Simulation summary

We ran DFT-PBEsol on calcium vanadium oxide (Ca₂V₃O₅) (No. 77) and found that its total magnetic moment per atom is 0.00 μB/atom. When mercury rhenium chloride (HgReCl₆) (No. 149) is calculated with r2SCAN+rVV10, the total magnetic moment per atom is 0.00 μB/atom.